Ta7N9 (P321), (01-11) surface / DFT-r2SCAN / E_vac − E_F: 3.85 eV
Mn3Co2As5 (P63/mmc), (10-12) surface / DFT-r2SCAN / E_vac − E_F: 4.88 eV
O₄Sc₂Y (Cmcm, No. 63), (023) surface plane / DFT-r2SCAN / E_vac − E_F: 3.53 eV
Ir2Ga2Sn (P-4c2), (001) surface / DFT-r2SCAN / E_vac − E_F: 4.52 eV
V3Re4Al (I4/mmm), (102) surface / DFT-r2SCAN / E_vac − E_F: 4.36 eV
tetragonal germanium monoarsenide, (110) surface plane / DFT-r2SCAN / E_vac − E_F: 4.47 eV
Hf5C4N (Immm), (105) surface / DFT-r2SCAN / E_vac − E_F: 3.44 eV
NaO₃W (P4/mbm, No. 127), (100) surface plane / DFT-r2SCAN / E_vac − E_F: 3.63 eV
O₆ScTi₈ (P2/m, No. 10), (001) surface plane / DFT-r2SCAN / E_vac − E_F: 2.66 eV
ordered Cu₂Se₂.₅S₀.₅ (Pmmn, No. 59), (100) surface plane / DFT-r2SCAN / E_vac − E_F: 5.38 eV
ThCr2Si2-type Ir₂LuSi₂ (I4/mmm, No. 139), (116) surface plane / DFT-r2SCAN / E_vac − E_F: 4.24 eV
LiTa3Os4 (R-3m), (01-15) surface / DFT-r2SCAN / E_vac − E_F: 4.41 eV
ordered Ta₀.₅Nb₀.₅ (P4/nmm, No. 129), (102) surface plane / DFT-r2SCAN / E_vac − E_F: 4.70 eV
B₁₂Ga₄Ti₉ (P6̄m2, No. 187), (0001) surface plane / DFT-r2SCAN / E_vac − E_F: 4.39 eV
Ti3Mo2Tc2 (R-3m), (01-12) surface / DFT-r2SCAN / E_vac − E_F: 3.43 eV
NiPd3Si4 (C2/m), (101) surface, no spin / DFT-r2SCAN / E_vac − E_F: 4.88 eV
N₃Th₂Ti (Immm, No. 71), (011) surface plane / DFT-r2SCAN / E_vac − E_F: 3.10 eV
CoNi₄Sc₂Sn₅Zr₃ (C2, No. 5), (102̄) surface plane / DFT-r2SCAN / E_vac − E_F: 4.00 eV
Y2ZrN3 (I4/mmm), (110) surface / DFT-r2SCAN / E_vac − E_F: 1.71 eV
BaMg₄Si₂ (P4₂/mnm, No. 136), (301) surface plane / DFT-r2SCAN / E_vac − E_F: 2.98 eV
zirconium nickel stannide (P6̄2m, No. 189), (303̄2) surface plane, spin-unpolarized / DFT-r2SCAN / E_vac − E_F: 4.03 eV
B₄Re₃ (Cmcm, No. 63), (111) surface plane / DFT-r2SCAN / E_vac − E_F: 5.07 eV
Co₂MnSi₃ (Cmmm, No. 65), (100) surface plane / DFT-r2SCAN / E_vac − E_F: 4.76 eV
AlNZr₂ MAX phase, (101̄0) surface plane / DFT-r2SCAN / E_vac − E_F: 3.65 eV